Calculated properties

crystal	symmetry	case	functional	remark	result
ordered Hf0.5Zr0.5O2	#7	La_Zr–Si_Hf center, polar orthorhombic phase, Hf and Zr in alternate (001) planes, charge -1, atom: Zr with 8 O at 2.01 to 2.38 Å, 3.5 Å from the defect	HSE06 ΔSCF on r2SCAN geometries	such values missed their lab check, which had only other elements	ΔEB(Zr 3d) relative to the perfect crystal 0.04 eV
the reaction Mo(NH3)(PF3)3* → Mo(NH3)(PF3)2* + PF3* on Mo/N-terminated β-Mo2N(001)	-	-	harmonic transition-state theory on rev-vdW-DF2	this method missed its lab check on barriers; a lower path, on which other bonds change too, may exist; only an estimate, as no saddle converged	log10 of the rate constant of the forward reaction in s⁻¹ at 200 °C 7.4; log10 of the rate constant of the forward reaction in s⁻¹ at 300 °C 8.3; log10 of the rate constant of the forward reaction in s⁻¹ at 400 °C 8.9; base-10 logarithm of the per-site reverse rate constant in s⁻¹ at 300 °C and unit coverages 4.9